Simulation summary

| Crystal | System | Theory | Remark | Result |
|---|---|---|---|---|
| clean (110)-oriented RuAl surface | Si atom (bonded to 4 C) of intact adsorbed SiMe4, θ = 1.00 nm⁻² | RPBE ΔSCF on r²SCAN+rVV10 geometries | its lab check passed, but had no case like this; the hole is probably overscreened in this small cell | core-level Si 2p3/2 binding energy (from the Fermi level, calibrated to one measured line) 100.33 eV |
| OH-terminated amorphous Al₂O₃ (7.2 OH nm⁻²) | Si atom (in C3H9Si; bonded to 3 C, and to O of the surface) of reacted SiMe3Cl (split into C3H9Si (on O) and Cl (with no bond to the surface)), θ = 0.90 nm⁻² | HSE06 ΔSCF on r²SCAN+rVV10 geometries | its lab check passed, but had no case like this; one small patch, and a learned potential made the glass; the surface is metastable, as it has a lower form; other products may be lower | core-level Si 2p3/2 binding energy (from the vacuum level of the adsorbate-free surface, calibrated to one measured line) 105.70 eV |
| OH-terminated amorphous SiO₂ (4.1 OH nm⁻²) | surface Si atom (bonded to H and 3 O; 1.2 Å below the adsorbate-free surface's top heavy atom) beside reacted AlHMe2 (split into C2H6Al (on O) and H (on Si)), θ = 0.69 nm⁻² | r²SCAN ΔSCF on r²SCAN+rVV10 geometries | its lab check passed, but had no case like this; one small patch, and a learned potential made the glass; the surface is metastable, as it has a lower form; other products may be lower | core-level Si 2p3/2 binding energy (from the vacuum level of the adsorbate-free surface, calibrated to one measured line) 108.47 eV; core-level Si 2p3/2 binding-energy shift (relative to the substrate's own line) -0.39 eV; initial-state part of the Si 2p3/2 shift (relative to the substrate's own line) -0.52 eV; final-state (screening) part of the Si 2p3/2 shift (relative to the substrate's own line) 0.13 eV |
| bare Ru(0001) surface | Si atom (in C3H7Cl2Si; bonded to C and 2 Cl, and to Ru of the surface) of reacted Si(nPr)Cl3 (split into C3H7Cl2Si (on Ru) and Cl (on Ru)), θ = 0.99 nm⁻² | RPBE ΔSCF on r²SCAN+rVV10 geometries | its lab check passed, but had no case like this; other products may be lower | core-level Si 2p3/2 binding energy (from the Fermi level, calibrated to one measured line) 100.76 eV |
| bare Mo(110) | Si atom (bonded to 4 Mo of the surface) of reacted SiCl2 (split into Si (on Mo) and 2 × Cl (on Mo)), coverage 0.89 per nm² | r²SCAN ΔSCF on r²SCAN+rVV10 geometries | its lab check passed, but had no case like this; other products may be lower | core-level Si 2p3/2 binding energy (from the Fermi level, calibrated to one measured line) 98.08 eV |
| bare Si(100) p(2×2) surface with tilted dimers | surface Si atom (bonded to 3 Si; level with the surface's top heavy atom; one of 4 alike) | HSE06 ΔSCF on r²SCAN+rVV10 geometries | - | core-level Si 2p3/2 binding energy (from the vacuum level, calibrated to one measured line) 103.81 eV; core-level Si 2p3/2 binding-energy shift (relative to the substrate's own line) -0.48 eV |
| HfO₂(-111) (monoclinic, hydroxylated, 2.3 terminal OH nm⁻² + 2.3 bridging OH nm⁻²) | Si atom (in Cl5Si2; bonded to 2 Cl and Si, and to 2 O of the surface) of the adsorbed product of the step O-H* + Si2Cl6 → O-Si(SiCl3)Cl2* + HCl (SiCl3 = trichlorosilyl), θ = 0.76 nm⁻² | HSE06 ΔSCF on r²SCAN+rVV10 geometries | its lab check passed, but had no case like this; the product may have lower forms | core-level Si 2p3/2 binding energy (from the vacuum level of the adsorbate-free surface, calibrated to one measured line) 106.99 eV |
| AlN(10-10) with one NH₂ on each surface Al atom and one H on each surface N atom | Si atom (in C3H9Si; bonded to 3 C, and to N of the surface) of the adsorbed product of the step N-H* + SiMe3(NMe2) → N-SiMe3* + HNMe2, θ = 1.08 nm⁻² | r²SCAN ΔSCF on r²SCAN+rVV10 geometries | its lab check passed, but had no case like this; the product may have lower forms | core-level Si 2p3/2 binding energy (from the vacuum level of the adsorbate-free surface, calibrated to one measured line) 104.66 eV |
| β-Si₃N₄(0001) surface with 6.0 NH₂ and 6.0 NH groups per nm² | surface Si atom (bonded to 3 N, and to O of the adsorbate; 1.4 Å below the adsorbate-free surface's top heavy atom) beside reacted MeCHO (turned into C2H6NO (with NH2 from the slab, on Si)), θ = 0.67 nm⁻² | PBEsol ΔSCF on r²SCAN+rVV10 geometries | its lab check passed, but had no case like this; other products may be lower | core-level Si 2p3/2 binding energy (from the vacuum level of the adsorbate-free surface, calibrated to one measured line) 104.86 eV; core-level Si 2p3/2 binding-energy shift (relative to the substrate's own line) 0.31 eV |
| bare TiSi₂ (001) substrate (C54 phase) | surface Si atom (bonded to 4 Ti and 2 Si, and to Mg of the adsorbate; level with the adsorbate-free surface's top heavy atom; one of 2 alike) beside intact adsorbed MgCp2, θ = 0.64 nm⁻² | r²SCAN ΔSCF on r²SCAN+rVV10 geometries | its lab check passed, but had no case like this; the thin slab distorts; the surface is metastable, as it has a lower form; partly dissociated, with a bond stretched by over 18% | core-level Si 2p3/2 binding energy (from the Fermi level, calibrated to one measured line) 99.08 eV; core-level Si 2p3/2 binding-energy shift (relative to the substrate's own line) 0.10 eV; initial-state part of the Si 2p3/2 shift (relative to the substrate's own line) 0.32 eV; final-state (screening) part of the Si 2p3/2 shift (relative to the substrate's own line) -0.22 eV |
| bare Cu(111) surface | Si atom (bonded to 2 N and 2 C) of intact adsorbed SiMe2(NMe2)2, θ = 1.14 nm⁻² | RPBE ΔSCF on r²SCAN+rVV10 geometries | its lab check passed, but had no case like this; the hole is probably overscreened in this small cell | core-level Si 2p3/2 binding energy (from the Fermi level, calibrated to one measured line) 101.79 eV |
| bare Pnma-NiSi(010) (shortest cell edge along b) | surface Si atom (bonded to 4 Ni and Si, and to Si of the adsorbate; 0.1 Å above the adsorbate-free surface's top heavy atom) beside intact adsorbed SiCl4, θ = 0.89 nm⁻² | r²SCAN ΔSCF on r²SCAN+rVV10 geometries | its lab check passed, but had no case like this; the thin slab distorts; the surface is metastable, as it has a lower form; at best metastable, as a reacted form is lower | core-level Si 2p3/2 binding energy (from the Fermi level, calibrated to one measured line) 99.27 eV; core-level Si 2p3/2 binding-energy shift (relative to the substrate's own line) -0.30 eV; initial-state part of the Si 2p3/2 shift (relative to the substrate's own line) -0.31 eV; final-state (screening) part of the Si 2p3/2 shift (relative to the substrate's own line) 0.01 eV |
| H:Si₀.₅Ge₀.₅(100)-(2×1) with both atoms of every dimer singly H-terminated | Si atom (in C3H9Si; bonded to 3 C, and to Si of the surface) of the adsorbed product of the step Si-H* + SiMe3(NMe2) → Si-SiMe3* + HNMe2, θ = 0.82 nm⁻² | r²SCAN ΔSCF on r²SCAN+rVV10 geometries | its lab check passed, but had no case like this; one random arrangement of the alloy; the product may have lower forms | core-level Si 2p3/2 binding energy (from the vacuum level of the adsorbate-free surface, calibrated to one measured line) 104.46 eV; core-level Si 2p3/2 binding-energy shift (relative to the substrate's own line) 0.51 eV; initial-state part of the Si 2p3/2 shift (relative to the substrate's own line) -0.62 eV; final-state (screening) part of the Si 2p3/2 shift (relative to the substrate's own line) 1.13 eV |
| clean Si-Co-Si trilayer-terminated CoSi₂(111) | surface Si atom (bonded to 3 Co and Si, and to Cl and W of the adsorbate; 0.1 Å above the adsorbate-free surface's top heavy atom) beside reacted WCl5 (split into Cl2W (on Co and Si), 2 × Cl (on Si) and Cl (on Co and Si)), θ = 0.91 nm⁻² | PBEsol ΔSCF on r²SCAN+rVV10 geometries | its lab check passed, but had no case like this; other products may be lower | core-level Si 2p3/2 binding energy (from the Fermi level, calibrated to one measured line) 99.74 eV; core-level Si 2p3/2 binding-energy shift (relative to the substrate's own line) 0.16 eV |
| clean (100)-oriented TiN surface | Si atom (bonded to 4 Cl, and to N of the surface) of intact adsorbed SiCl4, θ = 0.86 nm⁻² | PBEsol ΔSCF on r²SCAN+rVV10 geometries | its lab check passed, but had no case like this; at best metastable, as a reacted form is lower | core-level Si 2p3/2 binding energy (from the Fermi level, calibrated to one measured line) 101.89 eV |
| bare Ir(111) | Si atom (in SiH; bonded to H, and to 3 Ir of the surface) of reacted SiH2I2 (split into SiH (on Ir), H (on Ir) and 2 × I (on Ir)), coverage 0.98 per nm² | RPBE ΔSCF on r²SCAN+rVV10 geometries | its lab check passed, but had no case like this; other products may be lower | core-level Si 2p3/2 binding energy (from the Fermi level, calibrated to one measured line) 99.61 eV |
| clean, distorted cubic TaN(100) surface | Si atom (in H4NSi2; bonded to H and N, and to 2 N of the surface) of reacted trisilylamine (split into SiH2 (on N and Ta), 3 × H (on Ta) and H4NSi2 (on N and Ta)), θ = 0.65 nm⁻² | r²SCAN ΔSCF on r²SCAN+rVV10 geometries | its lab check passed, but had no case like this; the thin slab distorts; the surface is metastable, as it has a lower form; the slab is probably too thin, so it may be 0.4 eV off; other products may be lower | core-level Si 2p3/2 binding energy (from the Fermi level, calibrated to one measured line) 101.35 eV |